First-principles data

HSE06 on r²SCAN geometries run on amorphous oxide of Ga and Zn in the atomic ratio 1:5, Zn atom (bonded to 4 O at 1.90 to 2.06 Å), defect-free, quenched sample 7 (remark: such values missed their lab check; a learned potential made the glass) finished: ⁶⁷Zn quadrupolar coupling constant C_Q = -12.7 MHz
HSE06 on r²SCAN geometries run on amorphous In-Ga-Zn oxide (In:Ga:Zn = 2:1:2), Zn atom (bonded to 4 O at 1.87 to 2.23 Å), defect-free, quenched sample 5 (remark: such values missed their lab check; a learned potential made the glass) finished: ⁶⁷Zn quadrupolar coupling constant C_Q = 31.6 MHz
r2SCAN run on amorphous In-Zn oxide (In:Zn = 1:2), Zn atom (bonded to 4 O; 2.24 Å from the defect) at an O vacancy (charge +2; the missing O was bonded to 1 In and 3 Zn; nearest metals Zn at 1.6 Å, Zn at 2.2 Å, Zn at 2.2 Å, In at 3.2 Å and In at 3.3 Å) (remark: such values missed their lab check; a learned potential made the glass; includes a lasting rearrangement of the glass) finished: ⁶⁷Zn quadrupolar coupling constant C_Q = 27.2 MHz, EFG tensor asymmetry = 0.11
LAK on r²SCAN geometries run on amorphous oxide of Ga and Zn in the atomic ratio 1:2, Zn atom (with a share of the trapped electrons; neighbours O at 2.01, 2.02, 2.10 and 2.45 Å; nearest metal Zn at 2.61 Å; 1.61 Å from the defect) at an O vacancy (charge 0; the missing O was bonded to 4 Zn; nearest metals Zn at 1.5 Å, Zn at 1.6 Å, Zn at 1.9 Å, Zn at 2.2 Å and Zn at 3.1 Å) (remark: such values missed their lab check; a learned potential made the glass) finished: ⁶⁷Zn quadrupolar coupling constant C_Q = 27.1 MHz, EFG tensor asymmetry = 0.21
r2SCAN run on InGaZnO4 in the amorphous state, Zn atom (neighbours O at 1.95, 1.96, 2.04 and 2.10 Å; nearest metal Zn at 2.89 Å; 2.23 Å from the defect) at an O vacancy (charge +2; the missing O was bonded to 1 In, 1 Ga and 2 Zn; nearest metals Zn at 2.2 Å, Zn at 2.4 Å, Ga at 2.5 Å, In at 2.6 Å and Ga at 3.5 Å) (remark: such values missed their lab check; a learned potential made the glass) finished: ⁶⁷Zn quadrupolar coupling constant C_Q = 29.2 MHz, EFG tensor asymmetry = 0.78
r2SCAN run on amorphous In-Ga-Zn oxide (In:Ga:Zn = 1:3:6), Zn atom (bonded to 4 O at 1.92 to 2.02 Å), defect-free, quenched sample 5 (remark: such values missed their lab check; a learned potential made the glass) finished: ⁶⁷Zn quadrupolar coupling constant C_Q = 23.7 MHz, EFG tensor asymmetry = 0.28
r2SCAN run on amorphous oxide of In and Zn in the atomic ratio 5:1, Zn atom (bonded to 5 O at 1.93 to 2.14 Å), defect-free, quenched sample 4 (remark: such values missed their lab check; a learned potential made the glass) finished: ⁶⁷Zn quadrupolar coupling constant C_Q = -13.0 MHz, EFG tensor asymmetry = 0.54
HSE06 on r²SCAN geometries run on amorphous oxide of Ga and Zn in the atomic ratio 1:1, Zn atom (bonded to 4 O at 1.95 to 2.03 Å), defect-free, quenched sample 5 (remark: such values missed their lab check; a learned potential made the glass) finished: ⁶⁷Zn quadrupolar coupling constant C_Q = 20.7 MHz
HSE06 on r²SCAN geometries run on amorphous oxide of In and Zn in the atomic ratio 1:1, Zn atom (bonded to 4 O; 3.82 Å from the defect) at an O vacancy (charge 0; the missing O was bonded to 4 In; nearest metals In at 1.4 Å, In at 2.0 Å, In at 2.4 Å, In at 2.5 Å and Zn at 3.3 Å) (remark: such values missed their lab check; a learned potential made the glass) finished: ⁶⁷Zn quadrupolar coupling constant C_Q = -18.3 MHz
HSE06 on r²SCAN geometries run on amorphous In-Ga-Zn oxide (In:Ga:Zn = 2:1:3), Zn atom (bonded to 4 O; 2.82 Å from the defect) at interstitial H (charge -1; as a hydroxyl; nearest metals Zn at 2.3 Å, Zn at 2.3 Å, Zn at 2.5 Å, Zn at 2.6 Å and Zn at 2.8 Å) (remark: such values missed their lab check; a learned potential made the glass; metals trap two of the electrons, and in HSE06 such forms are almost never as stable as charge +1; includes a lasting rearrangement of the glass) finished: ⁶⁷Zn quadrupolar coupling constant C_Q = 24.1 MHz
r2SCAN run on amorphous oxide of In and Zn in the atomic ratio 1:5, Zn atom (bonded to 4 O; 3.54 Å from the defect) at two interstitial H from a split H2 (charge 0; as one H on metal and a hydroxyl; the metals nearest to either H are Zn at 1.7 Å, Zn at 1.7 Å, Zn at 2.3 Å, Zn at 2.4 Å and Zn at 2.6 Å) (remark: such values missed their lab check; a learned potential made the glass) finished: ⁶⁷Zn quadrupolar coupling constant C_Q = -15.7 MHz, EFG tensor asymmetry = 0.87
LAK on r²SCAN geometries run on amorphous In-Ga-Zn oxide (In:Ga:Zn = 1:1:2), Zn atom (bonded to 4 O; 3.23 Å from the defect) at an O vacancy with one H 3.4 Å away (charge -1; as H on metal; the missing O was bonded to 1 Ga and 3 Zn; the metals nearest to the vacant site are Zn at 1.5 Å, Ga at 1.6 Å, Zn at 2.8 Å, Zn at 3.3 Å and Zn at 3.4 Å) (remark: such values missed their lab check; a learned potential made the glass; metals trap two of the electrons, and in HSE06 such forms are almost never as stable as charge +1; the sign means little, as η is near 1) finished: ⁶⁷Zn quadrupolar coupling constant C_Q = 18.3 MHz